DFT results

ScInAl2O6 [P-3m1] by MACE-MPA-0 (machine-learned potential) (remark: without LO-TO splitting) -> maximum zone-center phonon frequency (no LO-TO splitting) 738 cm-1
HgPbSe [P3m1, #156] by GGA-PBEsol (remark: without LO-TO splitting) -> maximum zone-center phonon frequency (no LO-TO splitting) 104 cm-1
FeKO<sub>6</sub>Ta<sub>2</sub> [Fm-3m, #225] by GGA-PBEsol (remark: not the ground state; without LO-TO splitting) -> maximum zone-center phonon frequency (no LO-TO splitting) 934 cm-1
Cu<sub>3</sub>FeTa<sub>4</sub> [P4/mmm, #123] by GGA-PBEsol (remark: without LO-TO splitting) -> maximum zone-center phonon frequency (no LO-TO splitting) 215 cm-1
At<sub>3</sub>Bi [R-3, #148] by rev-vdW-DF2 (remark: without LO-TO splitting) -> maximum zone-center phonon frequency (no LO-TO splitting) 116 cm-1
C<sub>4</sub>H<sub>6</sub>Cl<sub>10</sub>Si<sub>4</sub> [P-1, #2] by HSE06+D3(BJ) (remark: without LO-TO splitting) -> maximum zone-center phonon frequency (no LO-TO splitting) 3103 cm-1
PtSnY [F-43m, #216] by MACE-MPA-0 (machine-learned potential) (remark: without LO-TO splitting) -> maximum zone-center phonon frequency (no LO-TO splitting) 131 cm-1
ScCrFe2C [P4/mmm] by DFT-LDA (remark: without LO-TO splitting) -> maximum zone-center phonon frequency (no LO-TO splitting) 705 cm-1
Hf<sub>4</sub>N<sub>3</sub> [C2/m, #12] by PET-MAD-S 1.6 (machine-learned potential) (remark: without LO-TO splitting) -> maximum zone-center phonon frequency (no LO-TO splitting) 553 cm-1
Rb2MgF2I2 [I4/mmm] by r²SCAN (remark: without LO-TO splitting) -> maximum zone-center phonon frequency (no LO-TO splitting) 315 cm-1
Ba<sub>2</sub>Ni<sub>3</sub>O<sub>2</sub>Sb<sub>2</sub> [I4/mmm, #139] by PET-OMat-S (machine-learned potential) (remark: doubtful: it relaxed to a cell whose proportions differ from the given one's by over 8%; without LO-TO splitting) -> maximum zone-center phonon frequency (no LO-TO splitting) 368 cm-1
Ca2PtAu [Amm2], -1.2% uniaxial strain along [100] by GGA-PBEsol (remark: without LO-TO splitting) -> maximum zone-center phonon frequency (no LO-TO splitting) 207 cm-1
Ag<sub>2</sub>Si<sub>2</sub>Zn [C2/m, #12] by GGA-PBEsol (remark: without LO-TO splitting) -> maximum zone-center phonon frequency (no LO-TO splitting) 437 cm-1
FeMn<sub>3</sub>Nb<sub>4</sub> [Pmmm, #47] by PET-OMat-S (machine-learned potential) (remark: without LO-TO splitting) -> maximum zone-center phonon frequency (no LO-TO splitting) 258 cm-1
Ba2ZrHfO6 [P4/mmm] by GGA-PBEsol (remark: without LO-TO splitting) -> maximum zone-center phonon frequency (no LO-TO splitting) 734 cm-1
SbO2IF8 [P21/c], at 4 GPa by HSE06+D3(BJ) (remark: without LO-TO splitting) -> maximum zone-center phonon frequency (no LO-TO splitting) 897 cm-1